When monoclinic Ca<sub>2</sub>MoWO<sub>8</sub> (space group P2/c, monoclinic) is calculated with r²SCAN, the harmonic average of the effective mass of holes over crystal directions is 2.194 m0.
We ran TASK on rhombohedral Ba<sub>2</sub>SrSi<sub>3</sub>O<sub>9</sub> (space group R-3m, rhombohedral) and found that its harmonic average of the effective mass of holes over crystal directions is 1.962 m0.
When Sn2Ge2STe3 (space group Pm) is calculated with r2SCAN+rVV10, the harmonic average of the effective mass of holes over crystal directions is 0.290 m0.
When AlIn3O4 (space group Amm2) is calculated with HSE (remark: doubtful), the harmonic average of the effective mass of holes over crystal directions is 0.859 m0.
We ran GGA-PBEsol on Ba3Sr3Bi2SbCl3 (space group Cm) and found that its harmonic average of the effective mass of holes over crystal directions is 0.419 m0, its VRH shear modulus G is 9.81 GPa, its Young's modulus (Voigt–Reuss–Hill average) is 25.45 GPa, its maximum zone-centre phonon frequency ω<sub>max</sub> of the modelled cell is 130.6 cm^-1, its energy relative to the composition-weighted average of BaSrSbCl and BaSrBiCl in their R3m forms is -0.070 meV per atom and its polycrystalline Poisson's ratio ν (Hill average) is 0.297.
When trigonal Sr<sub>3</sub>SeTe<sub>2</sub> (space group P-3m1, trigonal) is calculated with r²SCAN, the harmonic average of the effective mass of holes over crystal directions is 0.431 m0.
We ran LDA (VWN) on a two-dimensional crystal of hexagonal Te<sub>2</sub>Se (space group P6<sub>3</sub>mc, hexagonal) (2 monolayers) and found that its harmonic average of the effective mass of holes over crystal directions is 1.652 m0.
We ran r2SCAN+rVV10 on monoclinic W<sub>2</sub>SeTe<sub>3</sub> (space group P2/m, monoclinic) and found that its harmonic average of the effective mass of holes over crystal directions is 1.396 m0.
We ran r²SCAN on In4AlGa7P6As6 (space group P1) and found that its harmonic average of the effective mass of holes over crystal directions is 0.203 m0 and its energy relative to the composition-weighted average of In<sub>2</sub>Ga<sub>4</sub>P<sub>3</sub>As<sub>3</sub> and In<sub>2</sub>Al<sub>4</sub>P<sub>3</sub>As<sub>3</sub> in their P1 forms is 2.369 meV per atom.
We ran TM on tetragonal SbVO<sub>4</sub> (space group I4<sub>1</sub>/a, tetragonal) and found that its harmonic average of the effective mass of holes over crystal directions is 0.811 m0.
When a two-dimensional crystal of hexagonal nickel chloride (NiCl<sub>2</sub>) (space group P6<sub>3</sub>mc, hexagonal) (1-layer slab) is calculated with HISS, the harmonic average of the effective mass of holes over crystal directions is 0.774 m0 and the largest atomic spin magnetic moment is 1.713 Bohr magnetons.
When a sheet of HfTeSe4 (space group P2/m) (2 layers) is calculated with HSE06+D3(BJ) (remark: doubtful), the harmonic average of the effective mass of holes over crystal directions is 0.369 m0.